With r2SCAN+U+rVV10, we obtain for Cu7Al2O10(01-1) [No. 2] (remark: may be polar) a surface energy of 1.99 J/m2.

Calculations on the (12-31) surface of Nd14O20Se [P-3] with r2SCAN+U yield a surface energy of 0.81 J/m2.

Calculations on EuAl3(0001) [No. 194] with DFT-r2SCAN yield a surface energy of 0.95 J/m2.

Calculations on Sc2Zr3CoNi4Sn5(11-2) [No. 5] with DFT-r2SCAN yield a surface energy of 1.65 J/m2.

Calculations on the (001) surface of Li4CaMg2Si2N6 [P-1] with DFT-r2SCAN yield a surface energy of 1.25 J/m2.

With DFT-r2SCAN, we obtain for CuScS2(10-12) [No. 156] a surface energy of 0.55 J/m2.

With DFT-r2SCAN, we obtain for FeSi-type RuGe(111) (remark: may be polar) a surface energy of 1.94 J/m2.

Calculations on LaOsO3(001) [No. 62] with DFT-r2SCAN yield a surface energy of 0.99 J/m2.